- YScIn<sub>6</sub> (space group P4/mmm, No. 123), germanium substitutional on indium (GeIn) (next to 8 In and 4 Y), 1 out of 24: SevenNet-0 (machine-learned potential) substitution energy -0.06 eV
- HfZrTa2Se8 (space group Cm), W substituting for Ta (site 2 of 2), 1 in 4: DFT (r2SCAN) (remark: doubtful: it includes the strain energy of another functional's geometry) substitution energy 1.74 eV
- V<sub>4</sub>In<sub>2</sub>CN (space group P-3m1, No. 164), silicon substitutional on carbon (Si<sub>C</sub>), 1 out of 4: DFT (PBEsol) substitution energy 3.10 eV
- BaSn2Ge2 (space group I4/mmm), Sr substituting for Ba, 1 in 5: rev-vdW-DF2 (remark: doubtful: it includes the strain energy of another functional's geometry) substitution energy 0.53 eV
- Ti<sub>3</sub>NbGe<sub>5</sub>Si<sub>3</sub> (space group P2, No. 3), copper substitutional on germanium (CuGe) (next to 4 Ge, 1 Nb, 5 Si and 4 Ti), 1 out of 15: DFT (r2SCAN) substitution energy 0.75 eV
- LaNiGa<sub>3</sub> (space group I4mm, No. 107), barium substitutional on lanthanum (BaLa), 1 out of 5: DFT (r2SCAN) substitution energy 1.55 eV
- Au<sub>4</sub>Zn<sub>3</sub>In (space group Pmma, No. 51), cadmium substitutional on indium (CdIn), 1 out of 4: DFT (PBEsol) substitution energy -0.23 eV
- CaRhGe<sub>2</sub> (space group C2/m, No. 12), ruthenium substitutional on rhodium (RuRh), 1 out of 8: MS-B86bl (remark: doubtful: it includes the strain energy of another functional's geometry) substitution energy 1.05 eV